First-principles data

Calculations on trigonal RaCa2Sb2 (space group P-3m1, trigonal) with SCAN yield an electron effective mass of 0.53 m_e.
Calculations on Os4Sb4TeS3 (space group P1) with MS-PBEl (remark: doubtful) yield an electron effective mass of 0.75 m_e.
Calculations on orthorhombic Pb3TeO4I2 (space group Amm2, orthorhombic) with r2SCAN yield an electron effective mass of 0.42 m_e.
Calculations on trigonal Rb2KNb3O9 (space group P3m1, trigonal) with HSE06 yield an electron effective mass of 1.11 m_e.